InSbTe₂ (P2₁/m, #11); r2SCAN+rVV10; ρλ product along the least favorable axis 362 ×10⁻¹⁶ Ω m²
LaNi₂Sn (Pnma, #62); DFT-r2SCAN; ρλ product along the least favorable axis 50.7 ×10⁻¹⁶ Ω m²
NbVGeC (P3̄m1, #164); DFT-r2SCAN; ρλ product along the least favorable axis 17.2 ×10⁻¹⁶ Ω m²
Sc₃PtIn₃Sn₂ (P6̄2m, #189); DFT-r2SCAN; ρλ product along the least favorable axis 28.6 ×10⁻¹⁶ Ω m²
Gd₃Co₂Ge₃ (Cmcm, #63); DFT-r2SCAN; ρλ product along the least favorable axis 55.0 ×10⁻¹⁶ Ω m²; degree of spin polarization of the current -37 %
AgAuZn₄ (C2/m, #12); DFT-r2SCAN; ρλ product along the least favorable axis 10.6 ×10⁻¹⁶ Ω m²
Ti2Nb3Al3 (Pmmm); DFT-r2SCAN; ρλ product along the least favorable axis 17.5 ×10⁻¹⁶ Ω m²
TlMn₃(CO₃)₄ (R32, #155); r2SCAN+U; ρλ product along the least favorable axis 692 ×10⁻¹⁶ Ω m²; degree of spin polarization of the current 100 %